{"compound": "a-SiO2 terminated by OH at an areal density of 4.1 nm⁻²", "system": "band of the bend of OH bonded to Si (mixed with the rock of CH3 bonded to N; 2 modes per cell) at the reacting site after the step O-H* + O-Hf(C5H5)(NMe2)2* → (O)2Hf(C5H5)(NMe2)* + HNMe2 (earlier: HfCp(NMe2)3 binds at O-H and loses NMe2 as HNMe2), cell area 1.5 nm²", "method": "GGA-PBEsol", "remark": "not checked against measurements; one small patch, and a learned potential made the glass; the product may have lower forms; rough, from few k-points", "absolute IR intensity A per cell (E ∥ surface, both directions summed) [km/mol]": 40}